Calculations on a vacuum-separated Hf0.5Zr0.5O2 (110) slab containing 6 cation planes and constructed from the tetragonal structure (space group P42/nmc) (orientation referred to a 3.6 × 3.6 × 5.2 Å cell, alternate Hf and Zr planes, 1 replacements of 3 O by 2 N on each surface per 26 Å² cell) with r²SCAN+rVV10 (remark: not checked against measurements; the bare film is only metastable; it may have no barrier to the lower form; only metastable) yield a substitution energy relative to the bare film per 3 O replaced with 2 N, with NH3 as reactant and H2O as product (negative if favourable) of 5.243 eV and a ΔIP vs. bare film (bulk VBM reference, mean of both surfaces) of -0.60 eV.